DFT-r2SCAN run on amorphous indium gallium zinc oxide with an atomic ratio of In:Ga:Zn = 2:1:3, O atom (bonded to 1 Ga and 2 Zn; 3.12 Å from the defect) at an O vacancy holding one H (charge +1; as H on metal; the missing O was bonded to 1 In, 1 Ga and 2 Zn; nearest metals Ga at 1.8 Å, Zn at 2.0 Å, Zn at 2.4 Å, In at 2.6 Å and Zn at 3.5 Å) (remark: such values missed their lab check; a learned potential made the glass) finished: quadrupole coupling C_Q of ¹⁷O = -3.82 MHz, field-gradient asymmetry η = 0.38
PBE0-D3(BJ)//ωB97X-D3(BJ) run on gas-phase formation of Rh(SiCl3)(CO)2 and SiCl4 from RhCl(CO)2 and Si2Cl6 by silylation (remark: not checked against measurements) finished: transition-state enthalpy at 298 K (relative to the separated reactants, singlet path, step 2 of 2) = -80.9 kJ/mol
r²SCAN+rVV10 run on bare molybdenum(110), trimethylindium adsorbed on a full inhibitor layer of butanethiol (bound by BuSH → C4H9S* + ½ H2; 5.9 per nm²), less one molecule per cell,, 1.54 nm² surface unit cell (remark: not checked against measurements) finished: molecular adsorption energy (negative if bound) = -0.40 eV
RPBE run on titanium at a coherent Σ3 (111)[1-10] twin boundary in face-centered cubic rhodium, solute coverage 1.33 atoms/nm² (remark: the same calculation in r2SCAN missed its lab check) finished: segregation energy from its most stable site in bulk Rh (negative if bound) (most stable site) = -0.08 eV
ωB97X-D3(BJ) run on gaseous MgCp(NCO), name: (cyclopentadienyl)(isocyanato)magnesium finished: Mg-C distance (center to ligand) = 2.290 Å, Mg-N distance = 1.885 Å, Cp-Mg-N angle = 180 degrees
DFT-PBEsol run on alpha-Ti (P63/mmc), Zn migration by the vacancy mechanism, path: the lowest for long-range travel within one plane, on Ti's site, paired with a vacancy of Ti finished: migration barrier = 0.79 eV
harmonic transition-state theory on RPBE//rev-vdW-DF2 run on reaction Ru(dmbd)* + O* → Ru* + CH3C(CH2)C(CH2)(CH3)O* on Ru(10-11), dmbd: 2,3-dimethylbutadiene (remark: the saddle is only one stage's, and another may be higher; DFT didn't follow the whole path) finished: log10 of the forward rate constant in s⁻¹ (200 °C, per site at unit coverages) = -18.2, log10 of the forward rate constant in s⁻¹ (300 °C, per site at unit coverages) = -13.0, log10 of the forward rate constant in s⁻¹ (400 °C, per site at unit coverages) = -9.3, log10 of the backward rate constant in s⁻¹ (300 °C, per site at unit coverages) = -2.4
DFT-HSE06 run on Si vacancy near the interface of pseudomorphic Si0.5Ge0.5 on Si(001), 2.0 Å into Si from interface 1, 4-fold Si-coordinated site (remark: one site in one model; a metastable level; a nearby site is lower; a lower state of another sort isn't counted; this method missed its lab check) finished: vertical level above valence band of Si0.5Ge0.5 (charge 0 to -1) = 0.42 eV, relaxation energy after the vertical transition (charge 0 to -1) = 0.20 eV, vertical level above valence band of Si0.5Ge0.5 (charge -1 to 0) = 0.08 eV, relaxation energy after the vertical transition (charge -1 to 0) = 0.14 eV, mass-weighted displacement ΔQ between the charge states (0/-1) = 2.9 amu^½ Å
r²SCAN with HSE06 band edges run on zinc-blende GeSi, W at the Ge position (WGe) finished: zero phonon line (hole capture at charge -1) = 0.78 eV, relaxation energy (hole capture at charge -1) = 0.07 eV, emission width at 300 K (hole capture at charge -1) = 0.14 eV
ωB97M-V/SMD//B3LYP-D4 run on aqueous oxidation of the Si-H bond of Si(SiH3)(CH3)(OH)-H (a cluster model of silicon with carbon) by H2O2, 3 extra explicit H2O, [etchant] = 1 M, multistep oxidation pathway (remark: this method missed its lab check; in ωB97M-V/SMD it lies below a neighboring minimum, so is no barrier from that side) finished: Gibbs energy of the first transition state relative to the separated reactants (Si-O forms and 2 H transfers, 25 °C) = 90.8 kJ/mol
LDA on r²SCAN+rVV10 geometries run on La on the Hf sublattice paired with a missing O atom at the 180° ferroelectric domain wall on (100) in polar orthorhombic (Pca2₁) HfO2, with the tetragonal pattern reversed and the polar layers in register, charge +1, defect at (0, 0, 0) and (0.25, -0.25, -0.25) of the non-polar parent's cell, 3-fold O site, one defect per 51 Å² of wall (remark: not checked against measurements; uncorrected for its images' field, which can attract the wall) finished: size of its energy difference between the two domains = 0.233 eV
DFT (LDA) run on Hf0.5Zr0.5O2:Ga (Pca2₁, 6.25% cation-site substitution, 1.56% of O sites vacant for charge balance), (001) film, +1% biaxial strain, Hf15Zr15Ga2O63 SQS cell, homogeneous polarization switching with polar and spacer layers interchanged (remark: not checked against measurements) finished: switching barrier = 31.0 meV per formula unit, energy of the reversed state relative to the start, with the dopants left in place = 19.8 meV per formula unit, spontaneous polarization (half the charge switched along c) = 45.6 μC/cm²
rev-vdW-DF2 run on the reaction HI* + O* → OH* + I* on Si-terminated NiSi2(111) (remark: not checked against measurements) finished: reaction energy (each species adsorbed separately) = -2.17 eV
DFT-r2SCAN run on zinc-blende BP, Ru at the B position (RuB), charge state +1 finished: displacement of Ru from the lattice site = 0.00 Å
scalar-relativistic CCSD(T) run on phosphorus–ruthenium neutral-atom pair in isolation, zero of energy at infinitely separated atoms, lowest electronic state obtained (remark: not checked against measurements) finished: interaction energy (1.8 Å apart) = -2.420 eV, interaction energy (2 Å apart) = -3.008 eV
rev-vdW-DF2//r²SCAN+rVV10 run on H/Ge(110) surface, H-covered everywhere but the reaction site, reaction BH3(g) → BH2* + H* (dissociative adsorption) at two bonded surface atoms (bare Ge and bare Ge), surface cell area 1.36 nm² (remark: not checked against measurements) finished: adsorption energy before reaction (negative if bound) = -0.88 eV, reaction energy (from the separated reactants to the product) = -1.03 eV
rev-vdW-DF2 run on Ni(111) with adsorbed cyclo-CH2CH2CH2CH2CH2 (remark: this method missed its lab check on binding energies) finished: harmonic free energy of adsorption at 10 Pa (200 °C) = 0.60 eV, harmonic free energy of adsorption at 10 Pa (300 °C) = 0.83 eV, harmonic free energy of adsorption at 10 Pa (400 °C) = 1.06 eV
HSE06 on r²SCAN geometries run on amorphous GaZnO_x (Ga/Zn = 1/5), Zn atom (bonded to 4 O; to 5 O without the defect; 2.76 Å from the defect) at an O vacancy holding one H (charge +1; as H on metal; the missing O was bonded to 4 Zn; nearest metals Zn at 1.7 Å, Zn at 2.1 Å, Zn at 2.8 Å, Zn at 3.2 Å and Zn at 3.6 Å) (remark: such values missed their lab check; a learned potential made the glass; includes a lasting rearrangement of the glass) finished: quadrupole coupling C_Q of ⁶⁷Zn = 21.8 MHz
scalar-relativistic CCSD(T) run on nitrogen–zirconium neutral-atom pair in isolation, zero of energy at infinitely separated atoms, lowest electronic state obtained (remark: not checked against measurements; less sure, as one determinant describes the pair poorly) finished: interaction energy (0.8 Å apart) = 116.6 eV
r²SCAN+rVV10 run on amorphous Al2O3 with 7.2 OH per nm², Ta atom (in C10H31N5Ta; bonded to 5 N, and to O of the surface) of reacted Ta(NMe2)5 (turned into C10H31N5Ta (with H from the slab, on O)), coverage 0.45 per nm² (remark: one small patch, and a learned potential made the glass; the surface is metastable, as it has a lower form; other products may be lower) finished: shortest bond length Ta-N = 2.01 Å, longest bond length Ta-N = 2.32 Å, bond length Ta-O (to the surface) = 2.19 Å, height above the adsorbate-free surface's top heavy atom = 1.6 Å
r²SCAN ΔSCF on r²SCAN+rVV10 geometries run on clean (110) surface of tungsten, C atom (in C2H6Si; bonded to 3 H and Si, and to W of the surface) of the adsorbed product of the step SiMe3* → SiMe2* + Me* (earlier: SiMe3(NMe2) dissociates at its bond to NMe2), surface concentration Γ = 0.88 nm⁻² (remark: not checked against measurements; the product may have lower forms) finished: core-level C 1s binding-energy shift (relative to C bonded to 3 H and Si in gaseous SiMe3(NMe2), after adding the adsorbate-free surface's work function) = -0.83 eV, initial-state part of the C 1s shift (relative to C bonded to 3 H and Si in gaseous SiMe3(NMe2), after adding the adsorbate-free surface's work function) = 2.04 eV, final-state (screening) part of the C 1s shift (relative to C bonded to 3 H and Si in gaseous SiMe3(NMe2), after adding the adsorbate-free surface's work function) = -2.87 eV
HSE06 on r²SCAN geometries run on amorphous InGaZnO4, O atom (bonded to 1 In and 2 Ga; 3.51 Å from the defect) at an O vacancy holding one H (charge +1; as H on metal; the missing O was bonded to 1 In, 1 Ga and 2 Zn; nearest metals Ga at 1.9 Å, In at 2.3 Å, Zn at 2.6 Å, Zn at 3.1 Å and In at 3.6 Å) (remark: such values missed their lab check; a learned potential made the glass; includes a lasting rearrangement of the glass) finished: quadrupole coupling C_Q of ¹⁷O = 3.53 MHz
HSE06+rVV10 on r²SCAN+rVV10 geometries run on Bi single atom on free-standing 1L h-BN with a four-atom vacancy cluster (one N plus three neighbours) terminated by 6 H, one per rim atom (remark: not checked against measurements; assumes that the spin changes freely) finished: barrier to pass through the sheet from where it lands = 2.66 eV
r²SCAN+rVV10 run on hydroxylated monoclinic HfO2 (-111) facet with 2.3 terminal OH and 2.3 μ-OH groups per nm², surface O atom (bonded to Hf, and to Hf of the adsorbate; accepting an H bond from O; level with the adsorbate-free surface's top heavy atom) beside the adsorbed product of the step O-H* + Hf(NEtMe)4 → O-Hf(NEtMe)3* + HNEtMe, surface concentration Γ = 0.76 nm⁻² (remark: the product may have lower forms) finished: bond length O-Hf = 2.05 Å, bond length O-Hf (to the adsorbate) = 1.92 Å, hydrogen-bond length from H to its acceptor (accepted from O) = 1.90 Å
transition-state theory on RPBE//r²SCAN+rVV10 run on otherwise H-covered 4H-SiC(0001) with bilayer steps, reaction Cl* + H* → HCl(g) (recombinative desorption) at an atom of a step's edge and the lower terrace's nearest (C-Cl and Si-H), 2.62 nm² cell (remark: r2SCAN+rVV10 missed its lab check on barriers) finished: log10 of the rate constant of crossing the barrier in s⁻¹ (1100 °C) = 6.3, log10 of the rate constant of crossing the barrier in s⁻¹ (1350 °C) = 7.5, log10 of the rate constant of crossing the barrier in s⁻¹ (1600 °C) = 8.4
HISS run on interstitial H near the interface of amorphous HfO2 on amorphous Al2O3, 4.5 Å into the amorphous HfO2 from interface 2, bonded to 1 O at charge +1, bonded to 2 Hf at charge -1, Fermi level at the VBM of amorphous HfO2, against H2 molecules (remark: one site in one model; the H stays a proton, with its electrons on the stack's own atoms; not checked against measurements) finished: formation energy (charge 0) = 1.84 eV
DFT-HSE06 run on interstitial O near the a-Al2O3/a-InGaZn4O7 interface, 0.3 Å into the amorphous Al2O3 from interface 2, bonded to 1 Al + 1 O at charge 0, bonded to 2 Al + 1 Ga at charge -2 (remark: one site in one model; a metastable level; not converged with the cell's size; this method missed its lab check; includes rebonding) finished: mass-weighted displacement ΔQ between the charge states (0/-1) = 12.6 amu^½ Å
DFT-r2SCAN run on monoclinic (P21/c) HfO2 with Ba on 3.12% of the cation sites and compensating vacancies on 1.56% of the O sites, clamped to the polar phase's (001) plane at -1% biaxial strain, in its own lowest orientation, one quasi-random Hf31BaO63 cell (remark: not checked against measurements) finished: energy relative to the polar Pca21 film = -36.1 meV per formula unit
optB88-vdW//rev-vdW-DF2 run on ScBr3 (R-3) (remark: not checked against measurements; has imaginary modes) finished: formation energy (from solid Sc and Br₂ gas) = -2.08 eV per atom
B2GP-PLYP-D3(BJ)//ωB97X-D3(BJ) run on gaseous Co(SiH3)(CO)⁺, doublet, cation of: carbonyl(silyl)cobalt finished: electronic energy of the quartet relative to the doublet = 0.25 eV
G₀W₀@r²SCAN + r²SCAN relaxation energies run on indium aluminum nitride (InAl7N8) (Cm), Mo at the Al position (MoAl), chemically ordered alloy, 4b site, 4 N neighbors, mean bond length 1.90 Å (remark: less sure for a partly filled d or f shell; an unsure finite-size correction; the host's gap may be too narrow; not converged with the cell's size; not checked against measurements) finished: transition level above valence band (+3/+2) = 1.22 eV
r²SCAN with spin–orbit coupling + Boltzmann transport with a constant mean free path run on YNi2 intermetallic (Fd-3m), after r2SCAN structural relaxation (remark: the same calculation in r2SCAN missed its lab check; the mean Hall coefficient's sign depends on the scattering that is assumed) finished: ordinary weak-field Hall coefficient at 295 K (negative if electron-like) = -1.15 ×10⁻¹⁰ m³/C